- Ti<sub>3</sub>As<sub>4</sub>Se<sub>2</sub>S<sub>4</sub>(0001) surface (P-3m1): r2SCAN meta-GGA work function 5.40 eV
- CoRh<sub>3</sub>Ir<sub>2</sub>P<sub>3</sub> (Imm2): DFT (PBEsol) energy of formation -0.65 eV/atom
- Cs<sub>4</sub>NaGdO<sub>4</sub> (I222): r2SCAN meta-GGA computed least direct gap 2.89 eV
- LaAg<sub>2</sub>(010) surface (Imma): r2SCAN+rVV10 surface energy 1.12 J/m2